Simulation summary

At the r2SCAN+rVV10 on rescaled PBEsol geometries level, the solute Ag on the (111) surface of Rh (space group Fm-3m) (unreconstructed, with the B step (close-packed, with a triangular microfacet), on the vicinal (332) surface with terraces 12.3 Å wide, one Ag per 8.0 Å of step) (remark: this method missed its lab check; run without spin, though the metal is nearly magnetic) shows an energy gain on moving from the preferred terrace site to the preferred step site (positive if more stable at the step) of 0.36 eV, a step energy change Δβ per unit length (Ag moved from terrace to step) of -44 meV/Å, a base-10 logarithm of the occupation of the most favourable step site relative to the most favourable terrace site (dilute Boltzmann approximation, 25 °C) of 6.0, a base-10 logarithm of the occupation of the most favourable step site relative to the most favourable terrace site (dilute Boltzmann approximation, 200 °C) of 3.8 and a base-10 logarithm of the occupation of the most favourable step site relative to the most favourable terrace site (dilute Boltzmann approximation, 400 °C) of 2.7.